Simulation summary

compound; symmetry; functional; lowest optical phonon frequency at Γ (imaginary shown as negative) [1/cm]
BeZnGe2As4; I-4, tetragonal; PBEsol; 80.82